First-principles data

Task: estimate the MACE-MPA-0 (machine-learned potential) result for In₂CuMnS₄ (Pmm2, no. 25).
Answer: energy per atom referenced to the I4̄2m atomic arrangement 2.251 meV per atom

Task: estimate the r2SCAN result for NbMoRuIr (F4̄3m, no. 216).
Answer: total magnetic moment per atom 0.37 μB per atom